Formula, Space group, Theory, Modulus of elasticity in shear [GPa], E [GPa]
Ca₅MgFe₄(CO₃)₁₂, "P1̄, triclinic", r²SCAN, 27, 70
Rh₄SbTe₃, "P6̄m2, hexagonal", r²SCAN, 46, 123